Simulation summary

- MoFeIr6 (P4/mmm): PBEsol+DMFT (remark: not the ground state) long-time d-shell moment in the paramagnet (maximum over sites) 2.193 μB, maximum instantaneous local moment of a d shell 2.585 μB
- La2Pd3AgP4 (P-4m2), neutral Pd on the Ag site (Pd_{Ag}), supercell size: 40 atoms: v2-sregTM DOS within ~0.4 eV of EF 0.343 states/eV per atom